{"compound": "a free-standing (110) film of 8 cation layers cut from cubic (fluorite, Fm-3m) CeO2", "system": "bare", "method": "HSE06 on r2SCAN+rVV10 geometries", "remark": "this method missed its lab check; the k-mesh can miss a band edge", "ionisation energy from the bulk band edge (mean of both faces) [eV]": 6.12}
{"compound": "bare W(110)", "system": "reaction HfCl4 → HfCl3* + Cl* at a full inhibitor layer of ethanethiol (bound by EtSH → C2H5S* + ½ H2; 6.1 per nm²), 1.48 nm² cell, gas at 10 Pa", "method": "transition-state theory on optB88-vdW//r2SCAN+rVV10", "remark": "not checked against measurements; a product has no bond to the surface, and might desorb; an unconfirmed saddle; other bonds change too; the inhibitors move aside, over an unknown barrier; the product can fall back, so it assumes a further step that takes 1 s; with estimated vibrations", "log₁₀ of the net reaction rate per surface site (s⁻¹) at 150 °C, side reactions ignored": -3.0, "log₁₀ of the net reaction rate per surface site (s⁻¹) at 250 °C, side reactions ignored": -5.1, "log₁₀ of the net reaction rate per surface site (s⁻¹) at 350 °C, side reactions ignored": -6.5}
{"compound": "aqueous-phase deprotonation reaction [Fe(C₆H₅O₂)(H₂O)₄]²⁺ → [Fe(C₆H₄O₂)(H₂O)₄]⁺ + H⁺", "system": "ligand, in any protonation state: catecholate", "method": "r2SCAN-D4/SMD//B3LYP-D4 with no outer waters and a literature proton hydration energy", "remark": "the same calculation in ωB97M-V/SMD missed its lab check; the method's mean absolute error on like measurements is 4.0 log units; a ligand is largely a radical, so the oxidation state is only formal", "acid dissociation exponent at 25 °C": -6.0}
{"compound": "hafnium zirconate", "space_group": "P2₁, #4", "system": "Zr-site As (As_Zr), ordered phase of the alloy", "method": "r2SCAN with HSE06 band edges", "remark": "such peaks were too low in GaN; this method missed its lab check on levels", "luminescence band maximum for radiative capture of an electron by the defect with charge +1 [eV]": 0.91}